1. EuFe4Sb12 [Im-3], neutral Fe interstitial, 34-atom cell, from the pure elements: DFT (PBEsol) (remark: not the ground state) formation energy 0.46 eV
2. Ba₂SnTe₃ [P-3m1, No. 164]: DFT (LDA) mean electron effective mass 0.24 electron masses